Si(100)-(2×1) with two H atoms per dimer, one at each end, surface Si atom (bonded to H and 3 Si; level with the surface's top heavy atom; one of 8 alike)
functional: r²SCAN ΔSCF on r²SCAN+rVV10 geometries
Si 2p3/2 XPS binding energy on the vacuum scale with single-line experimental calibration: 104.12 eV
XPS chemical shift of Si 2p3/2 from the substrate component: 0.27 eV
initial-state contribution to the Si 2p3/2 core-level shift relative to the substrate peak: 0.00 eV
final-state (screening) contribution to the Si 2p3/2 binding energy shift from the substrate line: 0.27 eV

amorphous SiO2 with 4.1 OH per nm², Si atom (in a molecule with no bond to the surface; bonded to 2 H and 2 N) of intact adsorbed SiH2(NEt2)2, coverage 0.69 per nm²
functional: PBEsol ΔSCF on r²SCAN+rVV10 geometries
remark: its lab check passed, but had no case like this; one small patch, and a learned potential made the glass; the surface is metastable, as it has a lower form
Si 2p3/2 core-electron binding energy (CEBE) from the adsorbate-free substrate's vacuum level on a scale anchored to one measured line: 106.21 eV
XPS chemical shift of Si 2p3/2 from the substrate component: -2.38 eV